First-principles data

amorphous InGaZnO4, O atom (neighbours Ga at 1.89 Å (which has 4 O), Zn at 2.01 Å (4 O), Zn at 2.11 Å (4 O), In at 2.17 Å (5 O); 2.4 Å from the defect) at an O vacancy holding one H (charge +1; as H on metal; the missing O was bonded to 2 In and 1 Zn; nearest metals In at 2.1 Å, In at 2.1 Å, Zn at 2.3 Å, Ga at 2.9 Å and Zn at 3.1 Å) / DFT (r2SCAN) (remark: not checked against measurements; a learned potential made the glass; the structure isn't a minimum in HSE06; without the cell's charged background, about 0.2 eV higher per unit of positive charge; with the core hole its sign may differ) / O 1s binding energy shift in the initial-state approximation, relative to the O mean in the pristine film 0.81 eV / change in the atom's initial-state O 1s binding energy on introducing the defect 0.79 eV